Calculated properties

RhAl₃(111) (space group #221) (6.7 Å film) was studied in PBEsol, where its workfunction equals 4.5 eV.
Within r2SCAN, the neutral Se vacancy (site 3 of 4) in WMo₃Se₈ (space group #25) (24-atom cell, from the pure elements) (remark: doubtful: it includes the strain energy of another functional's geometry) is found to have an E_form of 2.9 eV.
Within PBE0@PBE, rhombohedral GeTe(112̄0) (10.6 Å film) is found to have a calculated band-gap energy of 1.6 eV. Measurements on bulk GeTe (R3m) find an optical gap of 0.5 eV.
Pt₃Sn (space group #166) was studied in PBEsol, where its density of states N(E) averaged over approximately EF ± 0.4 eV equals 0.313 states/eV per atom.
Within revTPSS, a Sn-for-As substitution in CaAs₂O₆ (space group #162) (1 in 6) is found to have a net magnetic moment of the simulation cell (spin only) of 1 Bohr magnetons and a maximum local spin moment of 0.067 Bohr magnetons.
GeSb₂Te₄ (space group #160) was studied in LDA, where its calculated smallest valence-to-conduction band gap at the same k-point equals 0.197 eV.
Within PBEsol, InBAlAs3 (space group Imm2) is found to have a calculated band-gap energy of 0.2 eV.
Within PW91, SnSi₂Ge₃ (space group #36) (remark: doubtful: it includes the strain energy of another functional's geometry) is found to have an E_form of 0.1 eV/atom.
Within vdW-DF2, a film with its surfaces parallel to the (100) planes of MnAlGe (about 10 Å thick, with Fe for the outermost Mn) is found to have a workfunction of 4.4 eV.
LaPtNiSi₂ (space group #107) was studied in PET-OMat-S (machine-learned potential), where its elastic tensor component C44 equals 67.28 GPa.
Within r2SCAN+D4, an O-for-N substitution (site 1 of 2) in beta-Si₃N₄ (1 in 16) (remark: doubtful: it includes the strain energy of another functional's geometry) is found to have a ΔE_sub of 1.7 eV.
Within PBE, Si2GeN4 (space group P21/m) is found to have a min. internuclear distance of 1.745 Å.
Within PBEsol, TaNbP₂ (space group #187) is found to have a density of states N(E) averaged over approximately EF ± 0.4 eV of 0.230 states/eV per atom.
Within r2SCAN, the neutral Si vacancy (site 4 of 6) in Si₆Ge₅Sn (space group #1) (24-atom cell) is found to have a calculated E_LUMO − E_HOMO of 0.000 eV.
PbSn₄Se₅ (space group #139) was studied in PET-OMat-S (machine-learned potential) (remark: without LO-TO splitting), where its ω_max(Γ) equals 140 cm-1.
Within MACE-MPA-0 (machine-learned potential), a neutral Fe-on-B antisite in Fe₂B (space group #140) (24-atom cell, Fe-rich) is found to have an E_form of 1.6 eV.